[LMBJ] C2H6IAs in Pbca, on the lattice of C2H6ISb: theoretical direct band gap = 3.862 eV
[DFT-PBEsol] CdZr3C2 in P63/mmc: DOS within ~0.4 eV of EF = 0.493 states/eV per atom
[PBEsol+SOC] U2CoPtGa in Pmc21: net magnetization = 0.07 Bohr magnetons per atom
[DFT-HSE06] ordered SrTa0.5Nb0.5NO2 in P4bm: mass per unit volume = 6.771 g/cm³, mean NN distance = 2.050 Å, lattice parameter a = 5.571 Å, c-axis length = 8.551 Å
[DFT (LDA)] FeRu4In5 in P4/mmm: DOS within ~0.2 eV of EF = 1.129 states/eV per atom, spin polarisation in the vicinity of the Fermi level = -26.80 %, largest atomic spin magnetic moment = 1.961 Bohr magnetons
[DFT-HSE06] ScFeCr2O6 in R3 (remark: not the ground state): theoretical bandgap = 3.10 eV
[DFT (LDA)] Ga2Sc2Se3Te3 in P2/m: average volume per atom = 25.0 Å^3/atom
[DFT-r2SCAN] BaAl2TiO6 in R3, R3 order with 67% unlike pairs (remark: doubtful): electron effective mass = 3.31 mₑ